Computed values

Q: What does r2SCAN+rVV10 give for the etch step F2(g) → F (on a further Ge and a further Ge) + F (on the site's own Ge), with the surface's Ge-Ge parted (the first reaction of F2 near the Ge-Si back bond of (*Ge)(*Si)GeF2; once the site has reacted with 1 F2) on F-covered Si0.5Ge0.5(100) surface (2×1, 1 F on each dimer atom) (at a site with one Ge that starts bonded to F at 1.72, F at 1.78, Si at 2.40 and Ge at 2.43 Å, 1.22 nm² cell) (remark: its k-points omit Γ, so the gap may be too wide; one random arrangement of the alloy)?
A: The position of the slab's highest filled level prior to reaction, with the vacuum level set to zero is -7.05 eV and the vacuum-aligned LUMO level of the starting slab is -5.56 eV.

Q: What does ωB97M-V/SMD//B3LYP-D4 give for the aqueous reaction of HF with GeF3-NHGe(OH)3 (a model cluster for the oxidised surface of germanium nitride) that breaks the Ge–N bond (3 additional explicit H₂O, etchant at 1 mol L⁻¹, associative reaction path) (remark: this method missed its lab check)?
A: The free energy of the adduct INT4 relative to the isolated reactants at 25 °C is -63.6 kJ/mol, the free energy of TS5 (Ge-N bond breaking) at 25 °C with respect to the separated reactants is -21.1 kJ/mol and the product-complex free energy at 25 °C, referenced to the free reactants is -65.8 kJ/mol.

Task: estimate the r2SCAN meta-GGA result for Hf on La's site next to N on O's site in hexagonal La2O3 (P-3m1) (charge -2, at a 4-fold site of O, C1 but nearly Cs symmetry, local vibrational mode: the 2nd highest of 2, mainly a stretch of Hf-N) (remark: may lie within the host's longitudinal optical band).
Answer: normalised kinetic energy distribution (KED) weight of the O atom contributing more to the mode out of 2 nearby 0.27, KE(defect N)/KE(mode) 0.17, normalised kinetic energy distribution (KED) weight of the O atom contributing less to the mode out of 2 nearby 0.17, mode kinetic energy fraction on O at 2.84 Å from the defect's N 0.12 and kinetic energy distribution (KED) fraction for one hafnium atom 2.02 Å from the defect's nitrogen 0.04

Q: What does r2SCAN meta-GGA give for an O atom (bonded to 3 Ga; 3.19 Å from the defect) at an O vacancy (charge +2; the missing O was bonded to 3 Ga; nearest metals Ga at 1.7 Å, Ga at 2.1 Å, Ga at 2.8 Å, Ga at 3.1 Å and Ga at 3.6 Å) in amorphous form of Ga2O3 (remark: such values missed their lab check; a learned potential made the glass; includes a lasting rearrangement of the glass)?
A: The ¹⁷O quadrupole coupling constant (C_Q) is 2.85 MHz and the EFG asymmetry parameter η is 0.42.

Task: estimate the LAK on r2SCAN geometries result for an O atom (bonded to 3 Ga; 3.69 Å from the defect) at an O vacancy (charge +2; the missing O was bonded to 3 Ga; nearest metals Ga at 1.9 Å, Ga at 1.9 Å, Ga at 2.0 Å, Ga at 3.5 Å and Ga at 3.6 Å) in indium gallium oxide (amorphous, 1 In per 5 Ga) (remark: such values missed their lab check; a learned potential made the glass).
Answer: ¹⁷O quadrupole coupling constant (C_Q) 4.51 MHz

Q: What does ωB97M-V/SMD//B3LYP-D4 give for Ge-H bond cleavage in GeH(SiH3)2-H (SiGe cluster model) by aqueous NH2O⁻ (direct mechanism with no adduct intermediate, 3 additional explicit waters, etchant concentration 1 mol/L) (remark: this method missed its lab check; ωB97M-V's barriers for Ge and SiGe are far above those from measured etch rates)?
A: The ΔG‡ at 25 °C (maximum rise in G from the reactants or any prior minimum) is 122.5 kJ/mol, the log10 of the per-bond transition state theory rate in s⁻¹ at 25 °C in 1 M etchant is -8.7 and the log k_2 (Eyring, per bond, k_2 in M⁻¹ s⁻¹, 25 °C, infinite dilution) is -8.7.

Task: estimate the HSE06 on r2SCAN geometries result for a Zn atom (bonded to 4 O at 1.91 to 2.06 Å) in non-crystalline In–Ga–Zn oxide with [In]:[Ga]:[Zn] = 1:1:4 (melt-quench model no. 5, without defects) (remark: such values missed their lab check; a learned potential made the glass).
Answer: ⁶⁷Zn C_Q -22.5 MHz

Q: What does HISS give for a Mg–vacancy defect pair (Mg_Zn–V_O) in wurtzite zinc monoxide (spin state with total moment 0 μB for defect charge +2 and 1 μB for defect charge +1) (remark: one charge is never the lowest (negative U); the pair isn't bound at some charges; from an extrapolated curve; such values missed their lab check)?
A: The lattice relaxation energy in charge state +1, starting from the relaxed structure of charge state +2 is 1.17 eV and the S_HR in charge state +1, from the geometry of charge state +2 is 58.

Q: What does r2SCAN meta-GGA give for an O atom (bonded to 1 In and 3 Zn; 2.82 Å from the defect) at an O vacancy holding one H (charge +1; as H on metal; the missing O was bonded to 2 In and 1 Zn; nearest metals Zn at 1.8 Å, In at 2.0 Å, In at 2.3 Å, In at 3.2 Å and Zn at 3.5 Å) in amorphous In-Zn oxide (In:Zn = 1:2) (remark: such values missed their lab check; a learned potential made the glass)?
A: The ¹⁷O quadrupole coupling constant (C_Q) is -1.25 MHz and the EFG asymmetry parameter η is 0.64.

Q: What does ωB97X-D3(BJ) give for a ligand-exchange intermediate for Nb(CH3)3F2(g) + Al(CH3)3(g) → Nb(CH3)4F(g) + Al(CH3)2F(g) (in the singlet state, with the new bonds and those yet to be cleaved)?
A: The separation of the aluminum and fluorine atoms between which the reaction forms a bond is 1.82 Å and the Al–F Mayer BO (bond made in the reaction) is 0.53.

Q: What does LAK on r2SCAN geometries give for an In atom (bonded to 5 O and 1 H; to 6 O without the defect; 2.17 Å from the defect) at an O vacancy holding one H (charge +1; as H on metal; the missing O was bonded to 2 In, 1 Ga and 1 Zn; nearest metals Ga at 1.7 Å, In at 2.2 Å, In at 2.3 Å, Zn at 2.7 Å and Ga at 3.2 Å) in non-crystalline In–Ga–Zn oxide with [In]:[Ga]:[Zn] = 3:1:1 (remark: such values missed their lab check, which had only other elements; a learned potential made the glass; includes a lasting rearrangement of the glass)?
A: The ¹¹⁵In quadrupolar coupling constant C_Q is 230 MHz.

Task: estimate the r2SCAN+rVV10 result for polar orthorhombic (Pca21) ZrO2 with La on 3.12% of the cation sites and V on 3.12% of the cation sites (stress-free, one quasi-random Zr30LaVO64 cell) (remark: not checked against measurements).
Answer: Hill bulk modulus, B_H 187 GPa and G_H 95 GPa

Q: What does r2SCAN meta-GGA give for Zn_Al near the a-Al2O3/a-In3GaZn2O8 interface (1.2 Å into the amorphous Al2O3 from interface 2, at a site bonded to 4 O, Fermi level at the VBM of amorphous In3GaZn2O8, against hcp Zn and fcc Al) (remark: one site in one model; not checked against measurements)?
A: The defect formation energy in charge state -1 is 5.75 eV.

Task: estimate the r2SCAN meta-GGA result for a Ga atom (with a share of the trapped electrons; neighbours O at 1.92, 1.94 and 1.97 Å; nearest metal Ga at 2.48 Å; 1.56 Å from the defect) at an O vacancy with one H 2.9 Å away (charge -1; as H on metal; the missing O was bonded to 3 Ga; the metals nearest to the vacant site are Ga at 1.6 Å, Ga at 1.6 Å, Ga at 2.1 Å, Ga at 3.4 Å and Ga at 3.4 Å) in amorphous Ga-Zn oxide (Ga:Zn = 5:1) (remark: not checked against measurements; a learned potential made the glass; metals trap two of the electrons; without the cell's charged background, about 0.2 eV higher per unit of positive charge; with the core hole its sign may differ).
Answer: initial-state Ga 1s core-level binding energy shift relative to the Ga average in the defect-free film -0.12 eV and Ga 1s binding energy shift without final-state effects, relative to the same atom in the absence of the defect -0.13 eV

Task: estimate the r2SCAN meta-GGA result for the (101) surface of PtSi (Pnma) (MnP-type structure, axes b < a < c, 16.3 Å slab, relaxed in the 1×1 cell, cut between atomic planes 0.78 Å apart, with Si outermost on both sides, for the Pt atom 0.66 Å below the outermost atom) (remark: in r2SCAN the structure is unstable, or nearly so, even before it's strained).
Answer: outward displacement from the ideal bulk position -0.12 Å, in-plane shift Δr_∥ from the bulk lattice site 0.14 Å, partial charge from Bader analysis -0.93 e and shortest Pt-Si interatomic distance 2.471 Å

Task: estimate the RPBE//rev-vdW-DF2 result for the reaction Ni(EtCp)2* → Ni(cyclo[C(CHCH3)CHCHCHCH])(EtCp)* + H* on Ni/Si-terminated NiSi(111) precovered with 2.6 H per nm² (periodic surface cell of 1.54 square nanometres).
Answer: activation energy from the adsorbed reactant 0.89 eV and transition-state destabilisation relative to the clean surface, both energies referenced to the gas (positive = less stable) 0.48 eV

Task: estimate the r2SCAN-D4//ωB97X-D3(BJ) result for the gas-phase protolysis Rh(acac)(cod) + (CH3)2NNH2 → Rh(CH3N(CH3)NH)(cod) + Hacac (Hacac: acetylacetone (enol), acac: acetylacetonate, cod: 1,5-cyclooctadiene) (remark: the same calculation in ωB97M-V missed its lab check on activation energies; the saddle lies below the separated products).
Answer: Δ‡H at 298 K (singlet PES, referenced to separated reactants) 68.2 kJ/mol

Q: What does DD-r2SCAN give for interstitial Be (Be_i) in zinc-blende ZnS (F-43m, #216) (minimum-energy geometry along the jump path) (remark: not checked against measurements)?
A: The trace of the relaxation volume tensor for q = +2, E_F at the VBM is 17.5 Å3 and the defect relaxation volume in charge state +2 at E_F = E_CBM is 37.3 Å3.

Task: estimate the r2SCAN+rVV10 result for the reaction Ge-O + CH3OH → Ge-OCH3 + H-O of one molecule with one Ge-O bond in amorphous GeO2 (at one 1.76 Å bond picked as typical, with the attacked Ge bonded to 4 O, and the leaving O to 2 Ge at an angle of 116° to the bond) (remark: a learned potential made the glass; the highest of 2 saddles; a higher saddle may lie on the way).
Answer: computed gamma-point energy gap of the simulation cell at the TS geometry 3.74 eV

Q: What does PBEsol on r2SCAN geometries give for Pt diffusion by exchange with a vacancy in iridium monosilicide (IrSi) (Pnma, #62) (Ir sublattice, paired with V_Ir, lattice parameters b < a < c) (remark: not checked against measurements)?
A: The impurity–vacancy binding energy (positive if attractive) is 0.02 eV.

Task: estimate the r2SCAN meta-GGA result for an O atom (bonded to 2 Ga and 1 Zn at 1.83 to 2.04 Å) in non-crystalline In–Ga–Zn oxide with [In]:[Ga]:[Zn] = 3:2:1 (melt-quench model no. 7, without defects) (remark: such values missed their lab check; a learned potential made the glass).
Answer: ¹⁷O quadrupole coupling constant (C_Q) 5.47 MHz and EFG asymmetry parameter η 0.73

Q: What does r2SCAN meta-GGA give for a freestanding 0.68 nm (11-20) film of elemental ruthenium (Ru) (P6_3/mmc, #194) (5 atomic layers thick, top surface covered by an ordered nitrogen overlayer at 5 atoms nm⁻², T = 300 K, current ∥ [0001], from atomic-sphere projections) (remark: magnetic here, unlike the bulk, perhaps spuriously; functionals differ widely on its moments)?
A: The ballistic conductance projected onto the N adsorbate, normalized to the total is 1.7 %, the proportion of the total ballistic conductance G_bal in atomic plane 1, counting from the top is 23.8 %, the proportion of the total ballistic conductance G_bal in atomic plane 2, counting from the top is 15.1 %, the proportion of the total ballistic conductance G_bal in atomic plane 3, counting from the top is 17.8 %, the proportion of the total ballistic conductance G_bal in atomic plane 4, counting from the top is 17.1 % and the proportion of the total ballistic conductance G_bal in atomic plane 5, counting from the top is 24.5 %.

Q: What does DD-r2SCAN give for a S–N defect pair (S_Si–N_i) in diamond cubic elemental silicon (most stable geometry for each charge state)?
A: The trace of the relaxation volume tensor for q = +1, E_F at the VBM is 10.6 Å3, the defect relaxation volume in charge state +1 at E_F = E_CBM is 7.9 Å3, the lower bound over defect orientations of the formation energy change per unit tensile biaxial strain in the (001) plane, charge +1, Fermi level at VBM is -123 meV/%, the (dE_f/dε_∥)_max over orientations, (001) biaxial strain, tension positive, q = +1, E_F = E_VBM is -2 meV/%, the strain derivative of the defect formation energy for uniaxial stress along [110] (tensile strain positive), charge state +1, E_F at the VBM, minimum over defect orientations is -133 meV/% and the strain coefficient of the formation energy (tension positive) for uniaxial loading along [110] with free lateral relaxation, most positive over orientations, charge +1, Fermi level at E_V is 31 meV/%.

Task: estimate the PBEsol on r2SCAN+rVV10 geometries result for a (001)-oriented rock-salt MgO/ZnO superlattice (alternating layers 1 and 1 cation planes thick, unstressed, P4/mmm structure, pseudocubic setting with a ≤ b) (remark: not checked against measurements).
Answer: average Born effective charge of O along the a axis -2.18 e, average Z*_bb(O) -2.18 e and average dynamical effective charge of oxygen in the c direction -2.19 e

Q: What does r2SCAN meta-GGA give for zinc blende Al0.67Sc0.33N with Zn on 4.17% of the cation sites and O on 4.17% of the anion sites (stress-free, one quasi-random Al30Sc16Zn2N46O2 cell) (remark: not checked against measurements)?
A: The relative energy (wurtzite phase = 0) is 102.8 meV per formula unit.

Q: What does LDA on r2SCAN+rVV10 geometries give for the Hf/o-Hf0.5Zr0.5O2/Hf stack in short circuit ((001)-oriented Pca2_1 film, (0001)-oriented metal) (d = 8 cation planes, ordered cation sublattice, hcp Hf strained to be commensurate with the film, one domain, abrupt junctions, P referred to the cubic fluorite parent phase) (remark: not checked against measurements; the electrode is strained by up to 5.1%)?
A: The through-thickness electric field in the film (positive along P, negative against it) is 3.1 MV/cm.

Q: What does HSE06 hybrid DFT give for a B–Zn defect pair (B_Ga–Zn_Ga) in wurtzite gallium mononitride (P6_3mc, #186) (charge 0, spin 1/2, about C1 symmetry, nucleus: Ga with 4 N at 1.92 to 1.94 Å, 1.93 Å from the atom with the most spin) (remark: the isotropic part lacks core polarization)?
A: The isotropic hf interaction constant a of ⁶⁹Ga is -105 MHz and the Ga-69 dipolar hyperfine constant A_dip (A∥ = A_iso + 2A_dip) is -0.94 MHz.

Q: What does rev-vdW-DF2//r2SCAN+rVV10 give for the reaction Ru(EtCp)2 → C14H17Ru* + H* (dissociative adsorption) on uncovered Ir(111) surface (1.02 nm² simulation cell) (remark: r2SCAN+rVV10 missed its lab check on barriers; a lower path may exist; other bonds change too)?
A: The activation energy with respect to the adsorbed reactant is 0.87 eV.

Task: estimate the PBE0-D3(BJ)//ωB97X-D3(BJ) result for the gas-phase abstraction Co(acac)2 + NH2 → Co(CH3C(O)CHC(CH2)O)(acac) + NH3 (acac: acetylacetonate) (remark: the same calculation in ωB97M-V missed its lab check on transition metals' reaction enthalpies).
Answer: Δ_rH(298 K) -57.4 kJ/mol

Task: estimate the rev-vdW-DF2 on r2SCAN+rVV10 geometries result for one Xe atom in amorphous TiSi2O6 network (remark: not checked against measurements; a learned potential made the glass; in some cells counted from a lower form of the glass).
Answer: median E_a for diffusion (highest transition state on the easiest route through the glass vs. the most stable site, n = 5 cells) 2.85 eV

Q: What does r2SCAN on r2SCAN+rVV10 geometries give for a surface Ti atom (bonded to 5 O, and to Cl of the adsorbate; 0.8 Å below the adsorbate-free surface's top heavy atom; one of 2 alike) beside reacted SiCl4 (split into Cl3Si (on O and Ti) and Cl (on Ti)) on clean anatase TiO2(101) surface (0.86 nm⁻² coverage) (remark: other products may be lower)?
A: The Bader atomic charge q(Ti) in the electronic ground state is 2.27 e and the Bader charge on core-ionised Ti, counting the hole's positive charge is 2.07 e.

Q: What does rev-vdW-DF2 on r2SCAN+rVV10 geometries give for isolated Sr atom on substrate-free 1T-PtSe2 single layer with a cross-layer Se vacancy pair on nearest-neighbour top and bottom sites (remark: the same calculation in r2SCAN+rVV10 missed its lab check)?
A: The binding energy at the most stable site, relative to the free atom (positive = bound) is 4.43 eV, the relative energy of the permeation transition state (reference: isolated atom) is -2.82 eV, the energy at the most stable site relative to an adatom on the pristine sheet is -2.19 eV and the energy at the through-sheet saddle point with respect to an adatom on the defect-free sheet is -0.59 eV.